## HfZrS3Se (space group #6), uniaxially strained by -1% along [001]
HSE06+D3 results
calculated energy band gap: 1.51 eV